First-principles data

DD-PBE0 on HSE06 geometries gives a magnesium–gallium defect pair (Mg_Al–Ga_Al) in α-Al2O3 (charge +2, spin 3/2, about C1 symmetry, nucleus: O with 3 Al at 1.90 to 2.00 Å, with the most spin) a Fermi contact hyperfine coupling a_iso of ¹⁷O of -20.9 MHz, an electron–nuclear dipolar coupling constant T for ¹⁷O (A∥ = A_iso + 2T) of -42.4 MHz, an e²qQ/h for ¹⁷O of -13.4 MHz and a site spin magnetisation (Voronoi-cell integration) of 0.843 electrons.
rev-vdW-DF2 gives the reaction SiH2I2* → SiHI2* + H* on Si-terminated CoSi2(111) precovered with 0.7 iPr-dad per nm² (1.49 nm² cell, iPr-dad: 1,4-diisopropyl-1,4-diazabutadiene) (remark: this method missed its lab check on clean surfaces' barriers; the saddle is mainly another motion than the bond's breaking; the clean surface's cell may differ in width; the clean surface's value is doubtful) a ΔE_TS relative to the clean surface (gas-phase reference for both) of -0.11 eV.